At the r²SCAN on r²SCAN+rVV10 geometries level, the adsorbed product of the step O-H* + O-HfCl3* → (O)2HfCl2* + HCl (earlier: HfCl4 binds at O-H and loses Cl as HCl) on am-HfO2 with a surface OH concentration of 6.7 per nm² (surface coverage 0.84 nm⁻²) (remark: one small patch, and a learned potential made the glass; the product may have lower forms) shows an adsorption-induced vacuum level shift ΔE_vac (relative to the surface without adsorbate) of 0.97 eV.
At the r²SCAN on r²SCAN+rVV10 geometries level, intact adsorbed Ga(iPr)3 on α-cristobalite SiO2(101) surface with 4.9 single silanol groups per nm² (surface coverage 0.61 nm⁻²) shows an adsorption-induced vacuum level shift ΔE_vac (relative to the surface without adsorbate) of 0.13 eV.